Compound; System; Functional; Remark; ε(+1/0) − E_VBM, 4H-SiC [eV]
C dangling bond (backed by three Si, a C adatom over a second-layer C) with added H near the interface of nitrided SiO2 on the polar faces of 4H-SiC; 0.4 Å inside the nitrided a-SiO2 layer from interface 1, the (0001) Si face of 4H-SiC; TASK; "one site in one model; one charge is only metastable; a lower structure may be missing; the defect moves or rebonds away from this site; the same calculation in HSE06 missed its lab check"; -0.11